Compound, Space group, Case, Theory, Density of electronic states g(E) within roughly 0.4 eV on either side of the Fermi level [states/eV per atom]
YRh2Pt, "C2/m, monoclinic", "neutral Pt vacancy (VPt) (site 2 of 2), 36-site supercell", SG4, 0.775